Simulation summary

double perovskite LiLa₂TaO₆ (under 6 GPa) was studied in revPBE0 (remark: doubtful: the step to a band edge, which was taken from another method's bands, may not hold here), where its calculated bandgap energy equals 6.51 eV. Within r2SCAN, Bi₂S₂Se (space group Immm, orthorhombic) is found to have a hole eff. mass (directional harmonic avg.) of 0.257 m0. Within PBEsol+D3, Na2BaSiSe4 (space group I-42m) is found to have a formation energy from the elements of -1.26 eV atom⁻¹. CdAuP (space group P6₃/mmc, hexagonal) (same cell size and shape as CaAuP) was studied in TM, where its DOS within ~0.2 eV of EF equals 0.307 states/eV per atom.